Computed values

| crystal | case | theory | remark | result |
|---|---|---|---|---|
| 8-formula-unit perovskite SrZrO3 cell containing 1 Zr in place of Sr and 1 vacant Sr site | lowest arrangement found, stress-free, space group Pmm2, pseudocubic axes a ≤ b ≤ c, single domain at 0 K and fixed strain | DFT (LDA) | the same calculation in r2SCAN+rVV10 missed its lab check; the cell is polar, so this may be a frozen ferroelectric's response | orientationally averaged static dielectric constant 36.5; static κ along the a axis 52.6; static κ along the b axis 29.6; static relative permittivity along the c axis 27.4 |
| C diffusion toward the bulk at the Al-terminated NiAl(100) surface | 1.5 C atoms/nm², from its most stable site on the surface to that up to 2.15 Å deep | RPBE + harmonic transition-state theory on rescaled rev-vdW-DF2 geometries and vibrations | not checked against measurements; the saddle leads to a state with a displaced host atom | lg(k/s⁻¹) at 200 °C -9.7; lg(k/s⁻¹) at 300 °C -5.6; lg(k/s⁻¹) at 400 °C -2.8 |
| phosphosilicate glass with one P to eight Si (modelled as Si32P4O74) | reaction P-O + CH3OH → P-OCH3 + H-O of one molecule with one P-O bond, lowest found in a search over such bonds | r2SCAN on r2SCAN+rVV10 geometries | the same calculation in r2SCAN+rVV10 missed its lab check on reaction energies; the glass is a bond-switching model | reaction energy relative to the gas-phase molecule and the pristine glass (negative = exothermic) -0.51 eV |
| Zn/Sn co-doped rocksalt GaN with 12.5% Zn and 12.5% Sn on the cation sites | stress-free, one quasi-random Ga36Zn6Sn6N48 cell | DFT (LDA) | not checked against measurements | lattice parameter a 4.251 Å |
| COOH on Ru(10-15) with 1.2 chd nm⁻² preadsorbed | 1.69 nm² cell, chd: 1,3-cyclohexadiene | rev-vdW-DF2 | - | net Bader charge of the adsorbate -0.44 e; change in work function due to adsorption 0.16 eV; maximum harmonic vibrational wavenumber of the adsorbate 3544 cm^-1 |
| Al(CH3CH(CH2)CH3)(dmap) adsorbed on Al/Cu-terminated θ-CuAl2(101) | dmap: 1-dimethylamino-2-propoxide | rev-vdW-DF2 | - | net Bader charge of the adsorbate 0.31 e; work-function difference between the surface with and without the adsorbate, one adsorbate per 1.88 nm² -1.17 eV; maximum harmonic vibrational wavenumber of the adsorbate 3058 cm^-1 |
| the gas-phase dissociative ionization e⁻ + MnCp(CO)2(NCMe) → Mn(CO)2(NCMe)⁺ (rearranged) + Cp + 2 e⁻ | NCMe: acetonitrile | r2SCAN-D4//ωB97X-D3(BJ) | not checked against measurements; the double hybrid and the other functionals disagree | 0 K thermochemical limit for the reaction 10.05 eV |
| a-InGaO (In:Ga = 2:1) | O atom (bonded to 3 In at 2.02 to 2.12 Å), defect-free, quenched sample 7 | r2SCAN with semicore states | such values missed their lab check; a learned potential made the glass | oxygen-17 quadrupolar coupling C_Q 4.93 MHz |